Task: estimate the DFT-HSE06 result for a regular O atom (as a self-trapping site) near the interface of SiO2 on the polar faces of 4H-SiC (model 3) (1.0 Å inside the amorphous SiO₂ layer from interface 1, which it forms with the Si face ((0001)) of 4H-SiC, at a site with 2 bonds to Si) (remark: one site in one model; shallow levels aren't counted).
Answer: charge state of lowest formation energy for EF from Ev to Ec of 4H-SiC 0.00 e